| Compound | Symmetry | System | Functional | Remark | Result | measured |
|---|---|---|---|---|---|---|
| Cd2Zn3S4Se | R3m | - | DFT-LDA | doubtful: it includes the strain energy of another functional's geometry | enthalpy of formation -0.8 eV/atom | - |
| GaAlAsSb | Pmm2 | Te_Sb, under -3% of biaxial strain in the (001) plane ({001} on the underlying tetragonal axes), 1 in 8 | DFT (PBE) | doubtful | substitutional energy 0.1 eV | - |
| GaAl5AsP5 | Pmm2 | - | DFT (PBEsol) | doubtful: it includes the strain energy of another functional's geometry | enthalpy of formation -0.5 eV/atom | - |
| ordered Ta0.75Nb0.25C | R-3m | neutral V_Ta (site 1 of 2), 32-atom cell | DFT (PBE) | - | electronic DOS in a window of about ±0.4 eV centered on the Fermi energy 0.322 states/eV per atom | - |
| FeOCl (iron oxychloride) | Pmmn | two-dimensional (2D) nanosheet, 3 layers | DFT (r2SCAN) | not the ground state | calculated energy gap 0.5 eV | bulk FeOCl (Pmmn): band gap 1.9 eV |
| SnBiSbTe4 | R3m | - | SCAN | doubtful: the gap is so narrow that the bands may be inverted | average electron effective mass 0.13 mₑ | - |
| MgZn2S2Se | P3m1 | P_Se, under +1.5% of biaxial strain in the (0001) plane (on the ordered crystal's own axes), 1 in 4 | RPBE | - | substitutional energy 1.9 eV | - |
| zinc-blende InP | F-43m | Hg substituting for In, 1 in 16 | DFT (r2SCAN) | - | cell length a 5.901 Å; mean distance between the dopant and its 4 nearest neighbours 2.553 Å; ΔV_atom/V_atom -0.211 % | - |